SevenNet-l3i5 (machine-learned potential) run on WSeTe, sheet (remark: without LO-TO splitting) finished: highest optical phonon frequency at Γ = 269 1/cm
PBEsol run on zirconium nitride chloride, nanosheet (remark: without LO-TO splitting) finished: highest optical phonon frequency at Γ = 654 1/cm
r2SCAN run on GeSiO₄ (F4̄3m, cubic), under 5 GPa pressure (remark: without LO-TO splitting) finished: highest optical phonon frequency at Γ = 1229 1/cm
PBEsol run on cadmium zinc oxide (CdZn₃O₄) (Amm2, orthorhombic) (remark: without LO-TO splitting) finished: highest optical phonon frequency at Γ = 572 1/cm